Computed values

## zb-AlN:Li,Ti with Li on 8.33% and Ti on 16.7% of cation sites, zero external stress, random alloy modelled by one Al36Ti8Li4N48 SQS
HSE06 on r2SCAN+rVV10 geometries results
remark: not checked against measurements
highest occupied level relative to that of the wurtzite phase, aligned at the anions: 0.45 eV
conduction band minimum relative to that of the wurtzite phase, anion-aligned: -0.45 eV